Relaxed structures from a DFT study of In on Ga's site next to O on N's site in GaN (P63mc)

They can include metastable forms, forms that only their symmetry keeps from distorting, and reference structures, such as a clean host or a free molecule. Many lattices were held, and may come from another functional. Learned potentials proposed many of the starting structures, and made any amorphous part.

A supercell with the defect (77 Ga, 1 In, 77 N and 1 O atoms, charge +1), relaxed in r2SCAN:
156
Lattice="11.1438 -2.7574 5.1846 -1.592 -8.2721 10.3692 6.3679 -5.5148 -10.3692" pbc="T T T"
N 7.96 -6.424 -8.425
Ga 6.36 -7.35 -7.773
N 9.542 -7.353 -5.825
N 12.705 -7.359 -5.828
N 6.367 -7.345 -5.827
N 4.769 -4.601 -5.798
Ga 6.374 -9.184 -5.196
Ga 4.772 -6.439 -5.174
Ga 7.959 -6.438 -5.171
Ga 11.128 -6.434 -5.181
N 6.38 -9.179 -3.247
N 9.553 -9.191 -3.232
N 12.735 -9.191 -3.234
N 15.916 -9.191 -3.232
N 4.775 -6.437 -3.226
N 7.963 -6.432 -3.226
N 11.142 -6.434 -3.231
N 3.181 -3.68 -3.225
N 6.369 -3.678 -3.229
Ga 4.775 -10.066 -2.629
Ga 7.96 -10.099 -2.603
Ga 11.145 -10.109 -2.594
Ga 14.322 -10.113 -2.592
Ga 9.552 -7.352 -2.591
Ga 12.732 -7.354 -2.593
Ga 15.899 -7.367 -2.553
Ga 6.371 -7.344 -2.591
Ga 4.778 -4.597 -2.594
Ga 7.961 -4.593 -2.592
O 6.505 -12.945 -0.695
N 4.788 -9.96 -0.695
N 7.948 -10.117 -0.643
N 11.142 -10.111 -0.64
N 14.326 -10.107 -0.641
N 9.551 -7.354 -0.638
N 12.735 -7.353 -0.64
N 3.173 -7.322 -0.641
N 6.382 -7.324 -0.64
N 4.782 -4.592 -0.641
N 7.964 -4.588 -0.642
N 11.147 -4.6 -0.64
N 3.2 -1.845 -0.643
In 4.727 -11.92 0.006
Ga 8.063 -11.914 0.024
Ga 11.165 -11.946 0.003
Ga 14.325 -11.944 -0.009
Ga 9.559 -9.184 0.002
Ga 12.735 -9.188 0
Ga 6.385 -9.142 0.006
Ga 4.778 -6.427 0
Ga 7.968 -6.419 0.001
Ga 11.144 -6.438 0
Ga 14.322 -6.437 0.008
Ga 3.194 -3.693 0
Ga 6.373 -3.677 0
Ga 9.555 -3.68 -0.011
Ga 1.613 -1.022 0.023
N 7.953 -11.954 1.946
N 14.315 -11.939 1.94
N 9.548 -3.691 1.939
N 9.547 -14.704 1.952
N 11.141 -11.948 1.953
N 3.188 -9.193 1.952
N 6.367 -9.192 1.955
N 9.548 -9.195 1.952
N 12.73 -9.188 1.952
N 1.589 -6.432 1.958
N 4.775 -6.435 1.953
N 7.959 -6.438 1.952
N 11.141 -6.436 1.954
N 3.183 -3.675 1.95
N 6.366 -3.677 1.952
N 4.785 -11.955 2.096
Ga 6.386 -12.877 2.641
Ga 9.559 -12.871 2.6
Ga 12.734 -12.866 2.591
Ga 4.778 -10.086 2.633
Ga 7.958 -10.105 2.6
Ga 11.142 -10.109 2.595
Ga 14.321 -10.101 2.591
Ga 3.183 -7.35 2.592
Ga 9.549 -7.354 2.592
Ga 12.732 -7.353 2.595
Ga 6.368 -7.349 2.595
Ga 1.591 -4.592 2.59
Ga 4.774 -4.597 2.591
Ga 7.952 -4.603 2.59
Ga 11.132 -4.601 2.583
Ga 3.189 -1.843 2.598
Ga 6.361 -1.842 2.59
N 14.204 -15.707 4.489
N 9.552 -12.866 4.548
N 12.741 -12.87 4.547
N 1.597 -10.114 4.547
N 7.96 -10.112 4.549
N 11.143 -10.109 4.547
N 3.184 -7.355 4.546
N 6.363 -7.362 4.547
N 9.551 -7.353 4.546
N 12.732 -7.341 4.548
N 1.594 -4.593 4.542
N 4.77 -4.6 4.543
N 7.939 -4.622 4.542
N 11.143 -4.578 4.542
N 6.381 -12.872 4.574
N 4.776 -10.104 4.573
Ga 12.687 -14.712 5.183
Ga 4.776 -11.951 5.189
Ga 7.967 -11.945 5.202
Ga 11.145 -11.946 5.189
Ga 14.309 -11.904 5.183
Ga 3.182 -9.189 5.192
Ga 6.371 -9.193 5.199
Ga 9.552 -9.193 5.19
Ga 12.726 -9.179 5.188
Ga 1.601 -6.427 5.169
Ga 4.777 -6.436 5.182
Ga 7.95 -6.449 5.188
Ga 11.137 -6.44 5.187
Ga 3.185 -3.677 5.183
Ga 6.358 -3.683 5.183
Ga 9.514 -3.714 5.188
N 12.738 -14.709 7.136
N 7.965 -11.944 7.149
N 11.148 -11.948 7.142
N 3.184 -9.191 7.143
N 6.372 -9.192 7.147
N 9.555 -9.19 7.143
N 1.604 -6.429 7.14
N 4.78 -6.432 7.135
N 7.962 -6.436 7.14
N 11.143 -6.427 7.138
Ga 0.023 -7.365 7.66
Ga 9.554 -12.869 7.777
Ga 12.739 -12.87 7.776
Ga 1.603 -10.12 7.773
Ga 4.78 -10.114 7.775
Ga 7.965 -10.107 7.784
Ga 11.143 -10.11 7.781
Ga 3.2 -7.355 7.769
Ga 6.37 -7.353 7.775
Ga 9.552 -7.352 7.778
N 4.778 -10.111 9.727
N 7.965 -10.106 9.742
N 11.144 -10.11 9.746
N 3.202 -7.361 9.725
N 6.372 -7.352 9.725
N 9.555 -7.351 9.737
Ga 11.146 -11.962 10.354
Ga 3.197 -9.198 10.375
Ga 6.364 -9.187 10.361
Ga 9.55 -9.186 10.372
N 11.146 -11.961 12.326
N 6.353 -9.185 12.309
N 9.552 -9.19 12.365
Ga 7.923 -10.13 12.925
